[r2SCAN+rVV10] a-TiSi2O6, reaction Ti-O + NH3 → Ti-NH2 + H-O of one molecule with one Ti-O bond, at one 1.82 Å bond picked for a low transition state, with the attacked Ti bonded to 6 O, and the leaving O to 1 Si and 1 Ti at an angle of 140° to the bond, in the product (remark: a learned potential made the glass; other bonds change too; the attacked bond doesn't fully break): distance from the attacked Ti to the leaving O = 2.06 Å, distance from the attacked Ti to the molecule's N = 2.08 Å, distance from the molecule's N to the transferred H = 3.34 Å, distance from the leaving O to the transferred H = 0.99 Å